We ran DFT-PBEsol on InAl4Sb5 in I-4, no. 82 (remark: doubtful) and found that its mean electronic relative permittivity is 12.77 and its long-wavelength refractive index (mean over directions) is 3.574.
When Y3PtAl3Si2 in P-62m is calculated with SG4 (remark: without LO-TO splitting), the highest zone-center phonon is 346 cm-1.
We ran AM05 on YRh2PtB in P4/mmm, no. 123 and found that its lowest optical phonon at the zone centre (negative if imaginary) is 80.29 cm⁻¹.
We ran DFT-PBEsol on MgBeGe2As3P in P1 and found that its density is 4.220 g/cm³, its mean distance to the nearest neighbour is 2.301 Å, its lattice constant a is 5.543 Å, its lattice constant b is 5.582 Å, its lattice constant c is 6.764 Å and its mean distance from P to its 4 nearest neighbours is 2.343 Å.